Computed values

## amorphous SnO$_2$/Ga$_2$O$_3$-doped ZnO (13.8 mol% SnO$_2$ and 6.4 mol% Ga$_2$O$_3$)
r2SCAN with HSE06's shift results
remark: a learned potential made the glass
refractive index (633 nm): 2.048

## amorphous HfO$_2$-MgO-Y$_2$O$_3$ (23.6 mol% MgO and 2.6 mol% Y$_2$O$_3$, balance HfO$_2$)
r2SCAN+rVV10 results
remark: a learned potential made the glass
mass density: 8.176 g/cm³
Young's modulus E: 146 GPa
average number of nearest neighbors per cation: 5.99
bond length (mean): 2.098 angstrom
formation energy E$_f$: -3.60 eV atom⁻¹

## amorphous Nb$_2$O$_5$-Ta$_2$O$_5$-TiO$_2$ (26.9 mol% Ta$_2$O$_5$ and 14.8 mol% TiO$_2$, balance Nb$_2$O$_5$)
r2SCAN with HSE06's shift results
remark: a learned potential made the glass
calculated E$_g$ (Tauc): 4.22 eV
refractive index (633 nm): 2.158

## amorphous In$_2$O$_3$-SnO$_2$-GeO$_2$ (36.4 mol% GeO$_2$ and 21.2 mol% In$_2$O$_3$, balance SnO$_2$)
r2SCAN with HSE06's shift results
remark: a learned potential made the glass
calculated E$_g$ (Tauc): 2.58 eV
refractive index (633 nm): 1.989